DFT results

PET-OMat-S (machine-learned potential) predicts that trigonal Cu4In3Sn3 [P3m1] has a volume per atom of 20.9 Å³ per atom.